First-principles data

[RPBE] diffusion of the pair of substitutional Zr and a vacancy on Al sites along the Σ5 (310)[001] symmetric tilt grain boundary in CsCl-type IrAl (remark: not checked against measurements): energy change on moving the defect from bulk IrAl to the boundary (negative if energetically favourable) = -1.86 eV